First-principles data

We ran r2SCAN on C14 Laves phase GdOs2 and found that its largest atomic magnetic moment is 7.10 μB, its net magnetization is 1.43 T, its absolute spin polarisation at the Fermi level is 14 % and its energetic preference for ferromagnetism over the lowest-lying alternative ordering is 17 meV per magnetic atom. Experimentally, it has a saturation moment per atom of 2.24 μB.
We ran r2SCAN+U on Co1 Cu1 F6 Mn1 (Pc) and found that its largest atomic magnetic moment is 4.15 μB, its net magnetization is 0.00 T and its energetic preference for ferromagnetism over the lowest-lying alternative ordering is -40.8 meV per magnetic atom.
We ran r2SCAN on Cr2 Mn1 S3 Te1 (Cm) and found that its largest atomic magnetic moment is 4.30 μB, its net magnetization is 0.93 T and its energetic preference for ferromagnetism over the lowest-lying alternative ordering is 15 meV per magnetic atom.
When Ba2 Cr1 Fe1 O8 (I-4) is calculated with r2SCAN+U (remark: the magnetic order is undecided), the largest atomic magnetic moment is 1.44 μB, the net magnetization is 0.12 T and the energetic preference for ferromagnetism over the lowest-lying alternative ordering is 0.0 meV per magnetic atom.
We ran r2SCAN+rVV10 on Cs1 Mn1 Se3 Sm1 (Cmcm) (remark: 4f moments left out) and found that its largest atomic magnetic moment is 4.15 μB, its net magnetization is 0.00 T and its energetic preference for ferromagnetism over the lowest-lying alternative ordering is -61 meV per magnetic atom.
When Fe1 Na3 O3 (P-1) is calculated with r2SCAN, the largest atomic magnetic moment is 3.53 μB, the net magnetization is 0.00 T and the energetic preference for ferromagnetism over the lowest-lying alternative ordering is -93 meV per magnetic atom.
We ran r2SCAN on Li5 Mn3 P4 (P-42m) (remark: the magnetic order is undecided) and found that its largest atomic magnetic moment is 3.76 μB, its net magnetization is 0.24 T, its absolute spin polarisation at the Fermi level is 100 % and its energetic preference for ferromagnetism over the lowest-lying alternative ordering is -261 meV per magnetic atom.
We ran r2SCAN+rVV10 on Na2RuIrO6 (C2/m) and found that its largest atomic magnetic moment is 1.27 μB, its net magnetization is 0.00 T, its absolute spin polarisation at the Fermi level is 0.0 % and its energetic preference for ferromagnetism over the lowest-lying alternative ordering is -11 meV per magnetic atom.
We ran r2SCAN+U on Cd1 Cr4 Mg1 O8 (F-43m) and found that its largest atomic magnetic moment is 2.45 μB, its net magnetization is 0.00 T and its energetic preference for ferromagnetism over the lowest-lying alternative ordering is -13 meV per magnetic atom.
We ran r2SCAN on Cu1 Fe3 S4 Ti1 (P-43m) and found that its largest atomic magnetic moment is 2.98 μB, its net magnetization is 0.66 T and its energetic preference for ferromagnetism over the lowest-lying alternative ordering is 6.5 meV per magnetic atom.
When Ba1 Ni3 O6 (P-31m) is calculated with r2SCAN, the largest atomic magnetic moment is 1.57 μB, the net magnetization is 0.00 T and the energetic preference for ferromagnetism over the lowest-lying alternative ordering is -5 meV per magnetic atom.
We ran r2SCAN on As2 Ce2 Pt1 (P6_3/mmc) and found that its largest atomic magnetic moment is 0.97 μB, its net magnetization is 0.00 T, its absolute spin polarisation at the Fermi level is 0.0 % and its energetic preference for ferromagnetism over the lowest-lying alternative ordering is -16 meV per magnetic atom.